When an O atom (neighbours Zn at 1.97 Å (which has 4 O), Zn at 1.99 Å (4 O), In at 2.15 Å (4 O), In at 2.20 Å (6 O); 2.56 Å from the defect) at an O vacancy holding one H (charge +1; as H on metal; the missing O was bonded to 2 In and 1 Zn; nearest metals In at 2.0 Å, In at 2.1 Å, Zn at 2.2 Å, Zn at 3.1 Å and Ga at 3.2 Å) in low-density amorphous structure of InGaZnO4 at 5.24 grams per cubic centimetre is calculated with r²SCAN (remark: such values missed their lab check; a learned potential made the glass), the electric quadrupole coupling constant C_Q of the O-17 nucleus is 1.95 MHz and the EFG asymmetry parameter η is 0.76.